HSE06 ΔSCF on r2SCAN+rVV10 geometries run on hydroxylated β-Ga₂O₃(010) (5.8 terminal OH/nm², 5.8 bridging OH/nm²), surface Ga atom (bonded to 4 O, and to O of the adsorbate; 1.9 Å below the adsorbate-free surface's top heavy atom) beside the adsorbed product of the step OH* + MeSO3H → O3SMe* + H2O, adsorbate coverage of 0.73 per nm² (remark: its lab check passed, but had no case like this; its calibration, in a metal, may not carry over; the product may have lower forms) finished: core-level Ga 2p3/2 binding energy (from the vacuum level of the adsorbate-free surface, calibrated to one measured line) = 1123.18 eV